| crystal | theory | result |
|---|---|---|
| PtTe2(0001) (P-3m1) grown on Pb3O4(100) (Pbam), fit 2 | r²SCAN+rVV10 | minimum interfacial distance 2.96 Å; dipole potential step across the interface -0.298 eV |
| Ag(111) (Fm-3m) grown on Te2O5(001) (P2_1) | r²SCAN+rVV10 | minimum interfacial distance 2.29 Å; dipole potential step across the interface -0.924 eV |
| Al(100) (Fm-3m) grown on Ba2ZnN2(001) (I4/mmm) | r²SCAN+rVV10 | minimum interfacial distance 1.79 Å; dipole potential step across the interface 2.38 eV |
| SrSnO3(001) (Pnma) grown on Si(100) (Fd-3m) | r²SCAN+rVV10 | minimum interfacial distance 1.68 Å |
| Er2O2Se(0001) (P-3m1) grown on Si(111) (Fd-3m), fit 4 | r²SCAN+rVV10 | minimum interfacial distance 1.73 Å |
| YB2(11-20) (P6/mmm) grown on CdSe(10-10) (P6_3mc) | r²SCAN+rVV10 | minimum interfacial distance 2.09 Å; dipole potential step across the interface -1.64 eV |
| CoSi2(110) (Fm-3m) grown on Nb3Te4(10-10) (P6_3/m), fit 2 | r²SCAN+rVV10 | minimum interfacial distance 2.49 Å |
| MoSi2(101) (I4/mmm) grown on P2O5(100) (Pnma), fit 2 | r²SCAN+rVV10 | minimum interfacial distance 2.64 Å; dipole potential step across the interface 0.301 eV |
| CuTe(001) (Pmmn) grown on Te2O5(10-1) (P2_1), fit 2 | r²SCAN+rVV10 | minimum interfacial distance 1.99 Å; dipole potential step across the interface -0.777 eV |
| Sc2Si2O7(110) (C2/m) grown on Si(111) (Fd-3m) | r²SCAN+rVV10 | minimum interfacial distance 1.71 Å |
| Pm-3m BaMoO3(100) on R-3m CuAlO2(01-12) | r²SCAN+rVV10 | minimum interfacial distance 1.98 Å; dipole potential step across the interface -1.03 eV |
| CoPt(100) (P4/mmm) grown on SnSe2(0001) (P-3m1) | r²SCAN+rVV10 | minimum interfacial distance 2.29 Å; dipole potential step across the interface -0.833 eV |
| NbIr(101) (P4/mmm) grown on NiS(10-11) (R3m) | r²SCAN+rVV10 | minimum interfacial distance 2.32 Å |
| Fm-3m Au(111) on P63mc CdBr2(0001) [4H polytype] | r²SCAN+rVV10 | minimum interfacial distance 3.21 Å; dipole potential step across the interface 0.587 eV |
| IrO2(110) (P4_2/mnm) grown on Sr2TiO4(001) (I4/mmm) | r²SCAN+rVV10 | minimum interfacial distance 1.96 Å; dipole potential step across the interface 3.32 eV |
| Fddd Sc2S3(001) on R-3 Ba2BiSbO6(01-12) | r²SCAN+rVV10 | minimum interfacial distance 1.97 Å |
| P6/mmm LaZn5(0001) on Pnma GeSe(100) | r²SCAN+rVV10 | minimum interfacial distance 2.47 Å; dipole potential step across the interface -0.438 eV |
| Fm-3m Ag(100) on P4/nmm BiOCl(001) | r²SCAN+rVV10 | minimum interfacial distance 2.72 Å; dipole potential step across the interface -0.261 eV |
| MoSi2(110) (I4/mmm) grown on NiSb(0001) (P6_3/mmc) | r²SCAN+rVV10 | minimum interfacial distance 2.21 Å; Φ(MoSi2) − Φ(NiSb) -0.462 eV |
| Hf3Si2(110) (P4/mbm) grown on ZrO2(101) (P4_2/nmc), fit 3 | r²SCAN+rVV10 | minimum interfacial distance 1.98 Å; dipole potential step across the interface 0.647 eV |
| LaTe(100) (Fm-3m) grown on AlInN2(010) (Pmc2_1) [wurtzite (10-10)] | r²SCAN+rVV10 | minimum interfacial distance 2.41 Å; dipole potential step across the interface -1.46 eV |
| Hf3Te2(001) (I4/mmm) grown on Ga2AsP(001) (P-4m2) [zincblende (100)] | r²SCAN+rVV10 | minimum interfacial distance 3.24 Å; dipole potential step across the interface -0.515 eV |
| Fm-3m Al(111) on Pnnm RuSb2(101), fit 2 | r²SCAN+rVV10 | minimum interfacial distance 2.48 Å; dipole potential step across the interface -0.692 eV |
| Ti3SiC2(0001) (P6_3/mmc) grown on Ca2Si(001) (Pnma) | r²SCAN+rVV10 | minimum interfacial distance 2.35 Å; dipole potential step across the interface 2.34 eV |
| In(001) (I4/mmm) grown on Bi2Ru2O7(100) (Fd-3m) | r²SCAN+rVV10 | minimum interfacial distance 2.12 Å |
| Pm-3m RuAl(100) on P-6m2 InSe(0001) | r²SCAN+rVV10 | minimum interfacial distance 2.43 Å; dipole potential step across the interface -0.602 eV |
| Cmcm MgTi2O5(001) on Fd-3m Si(111), fit 2 | r²SCAN+rVV10 | minimum interfacial distance 1.69 Å |
| Sn(110) (I4_1/amd) grown on Ba2PCl(0001) (R-3m) | r²SCAN+rVV10 | minimum interfacial distance 3.10 Å; dipole potential step across the interface 0.506 eV |
| C2/m CoGe(100) on Fd-3m C(110) | r²SCAN+rVV10 | minimum interfacial distance 2.02 Å |
| RuAl(100) (Pm-3m) grown on PbSe(100) (Fm-3m), fit 2 | r²SCAN+rVV10 | minimum interfacial distance 2.49 Å; dipole potential step across the interface 0.376 eV |
| Pt(111) (Fm-3m) grown on Ge2As2Te5(0001) (P-3m1) | r²SCAN+rVV10 | minimum interfacial distance 2.54 Å; dipole potential step across the interface 1.32 eV |
| Pnma GdAlO3(001) on P3221 SiO2(10-10) | r²SCAN+rVV10 | minimum interfacial distance 1.61 Å |